Computed values

| formula | case | method | remark | ΔE_seg for the lowest-energy segregation site, bulk RhAl substitutional reference (negative = attractive) [eV] |
|---|---|---|---|---|
| Ag substituting for Al at the Σ3 (112)[1-10] symmetric tilt grain boundary in CsCl-type RhAl | one solute atom per 0.87 nm² | DFT-PBEsol | not checked against measurements | -0.42 |